Computed values

1. amorphous mixed oxide of indium, gallium and zinc in the atomic proportions 3:1:1, In atom (bonded to 6 O; to 5 O without the defect; 2.61 Å from the defect) at interstitial H (charge +1; as a hydroxyl; nearest metals Ga at 2.4 Å, In at 2.6 Å, Ga at 2.6 Å, In at 2.9 Å and In at 2.9 Å): LAK on r2SCAN geometries (remark: such values missed their lab check, which had only other elements; a learned potential made the glass) quadrupole coupling C_Q of ¹¹⁵In 277 MHz
2. wurtzite GaN (P63mc), Ca on Ga's site next to Mn on Ga's site, in its lowest form at each charge: HSE06 (remark: not checked against measurements) transition level above valence band (+1/0) 0.88 eV, pressure coefficient of the transition level's height above the valence band (+1/0) 4 meV/GPa, pressure coefficient of the transition level's depth below the conduction band (+1/0) 34 meV/GPa
3. 4H-SiC(0001)/Al2O3 interface structure, O atom (bonded to 3 Al at 1.79 to 1.96 Å; 4.8 Å from the defect's centre; 4.0 Å into the amorphous Al2O3 from the interface at the C face (000-1) of 4H-SiC) at an O vacancy (charge -2; 1.8 Å into the amorphous Al2O3 from the interface at the C face (000-1) of 4H-SiC) in a stack: HSE06 ΔSCF (remark: atoms' shifts narrowly missed their lab check; one small model of the interface) core-level O 1s binding-energy shift (relative to the mean line inside the amorphous Al2O3 without the defect) -0.63 eV
4. sphalerite-type Zn0.67Mg0.33O with La occupying 12.5% of the cation sublattice and compensating vacancies occupying 6.25% of it, zero stress, one Zn23Mg16La6O48 special quasirandom structure (SQS): r2SCAN+rVV10 effective coordination number of Zn 4.0, mean bond length of Zn 1.978 Å, effective coordination number of Mg 4.0, mean bond length of Mg 1.962 Å, effective coordination number of La 4.7, mean bond length of La 2.370 Å
5. P42/nmc tetragonal Hf0.5Zr0.5O2:(Y,Cl), Y on 6.25% of cation sites, Cl on 3.12% of anion sites, zero stress, one Hf15Zr15Y2O62Cl2 special quasirandom structure (SQS): r2SCAN (remark: not checked against measurements; the tetragonal cell is distorted, and is tetragonal only on average) mean optical permittivity 4.83
6. a-In-Ga-O (cation ratio In:Ga = 3:1), In atom (bonded to 5 O; to 6 O without the defect; 3.49 Å from the defect) at an O vacancy (charge +2; the missing O was bonded to 2 In and 2 Ga; nearest metals Ga at 2.3 Å, In at 2.3 Å, Ga at 2.4 Å, In at 2.6 Å and Ga at 3.4 Å): r2SCAN (remark: not checked against measurements; a learned potential made the glass; includes a lasting rearrangement of the glass; without the cell's charged background, about 0.2 eV higher per unit of positive charge; with the core hole its sign may differ) initial-state In 1s binding-energy shift (relative to its element's mean in the defect-free film) 0.33 eV, initial-state In 1s binding-energy shift (relative to the same atom without the defect) 0.27 eV
7. rutile stannic oxide, nearest-neighbor In_Sn–In_Sn pair, charge -1, spin 1/2, about Cs symmetry, nucleus: Sn with 6 O at 2.03 to 2.09 Å, 3.71 Å from the atom with the most spin: PBEsol on HSE06 geometries net spin on the atom (in its Voronoi cell) -0.001 electrons
8. a-Ga-Zn-O (cation ratio Ga:Zn = 1:1), O atom (neighbours Ga at 1.87 Å (which has 4 O), Ga at 1.88 Å (4 O), Zn at 1.99 Å (4 O)), pristine, quenched model 6, 1 eV broadening, energies calibrated against the measured ZnO peak: r2SCAN with half a core hole (remark: not checked against measurements; a learned potential made the glass) peak cross-section of the O K-edge absorption (1st of 3 peaks) 0.96 Mb, peak cross-section of the O K-edge absorption (2nd of 3 peaks) 1.26 Mb, peak cross-section of the O K-edge absorption (3rd of 3 peaks) 0.45 Mb
9. the gas-phase dissociative electron attachment e⁻ + NbF4(OiPr) → NbF4⁻ + OiPr: r2SCAN-D4//ωB97X-D3(BJ) (remark: not checked against measurements) thermochemical threshold energy at 0 K 2.74 eV
10. hydroxylated α-cristobalite SiO2(101) (4.9 OH/nm², single silanols), etch step (*O)SiF3 + HCl(g) + NH3(g) → *OH + NH3(g) + SiClF3(g) (HCl breaking the last Si-O back bond, with NH3 as the proton's relay; once the site has reacted with 2 HF), simulation box with 1.63 nm² in-plane area: transition-state theory on r2SCAN+rVV10 (remark: this method missed its lab check on barriers; a higher saddle may lie on the way; a proton is already shared or passed in the adsorbed state; the products lie above the transition state; the saddle covers only a later part of the step) log10 of the rate constant of crossing the barrier in s⁻¹ (from the adsorbed state, 25 °C) -12.4, log10 of the rate constant of crossing the barrier in s⁻¹ (from the adsorbed state, 250 °C) -1.8, log10 of the rate constant of crossing the barrier in s⁻¹ (from the adsorbed state, 600 °C) 3.9
11. hexagonal molybdenum monocarbide (P-6m2), crystallizing in a WC-type lattice: r2SCAN Bader charge of C (on the site beside 6 Mo) -1.31 e, Bader charge of Mo (on the site beside 6 C) 1.31 e
12. dissociation of adsorbed CH3NH2 into adsorbed CH3 and NH2 on Al/Cu-terminated η2-CuAl(001) (axis setting b < c < a): rev-vdW-DF2 (remark: not checked against measurements) reaction energy (each species adsorbed separately) -0.96 eV
13. C on Si's site with added F near the interface of nitrided SiO2 on the polar faces of 4H-SiC, 0.7 Å from interface 1 into the 4H-SiC, Si-face (0001) 4H-SiC in contact with nitrided SiO2: HSE06 (remark: one site in one model; not checked against measurements) binding energy (positive if bound) relative to interstitial F 7.3 Å into the 4H-SiC (Fermi level at the VBM of 4H-SiC) 5.86 eV, binding energy (positive if bound) relative to interstitial F 7.3 Å into the 4H-SiC (Fermi level at mid-gap of 4H-SiC) 5.15 eV, binding energy (positive if bound) relative to interstitial F 7.3 Å into the 4H-SiC (Fermi level at the CBM of 4H-SiC) 5.07 eV
14. Ir self-diffusion along the Σ11 (113)[1-10] symmetric tilt grain boundary in fcc Ir: r2SCAN (remark: this method missed its lab check) migration barrier of the Ir vacancy (along [1-10]) 1.13 eV, migration barrier of the Ir vacancy (along [33-2]) 2.36 eV, migration barrier of the Ir self-interstitial (along [1-10]) 0.86 eV, migration barrier of the Ir self-interstitial (along [33-2]) 1.25 eV
15. Si–Si oxidation by ClO⁻(aq) in silicon modeled as the SiHF2-SiH3 cluster, microsolvated by 3 additional H2O, c(etchant) = 1 mol/L, oxidation in multiple steps: r2SCAN-D4/SMD//B3LYP-D4 (remark: this method missed its lab check; another path, with a much lower barrier, may be taken instead; a deeper minimum may come first, from which it would be higher; rough, as its top isn't a saddle; only the oxidant's O transfer was searched, and its Cl transfer may be much faster) Gibbs energy barrier at 25 °C (largest rise from the reactants or any minimum reached first) 32.5 kJ/mol, log10 of the Eyring rate per bond in s⁻¹ (25 °C, 1 mol/L of etchant) 7.1
16. reactant complex of the gas-phase protolysis SiH(N(CH3)2)(OH)2 + H2O → Si(N(CH3)2)(OH)3 + H2, multiplicity: singlet: ωB97X-D3(BJ) Si-H distance (bond that the reaction breaks) 1.48 Å, Si-H Mayer bond order (bond that the reaction breaks) 0.95, H-O distance (bond that the reaction breaks) 0.97 Å, H-O Mayer bond order (bond that the reaction breaks) 0.97, Si-O distance (bond that the reaction forms) 3.51 Å, Si-O Mayer bond order (bond that the reaction forms) 0.03